compound & space group & theory & optical permittivity ε_opt & refractive index & double refraction & R (below Eg) & electronic polarisability [Å³ per formula unit] \\
\hline
Sr₃Fe₂TeO₉ & P-3c1, #165 & HSE06 hybrid DFT & 4.43 & 2.10 & 0.063 & 0.127 & 23.6 \\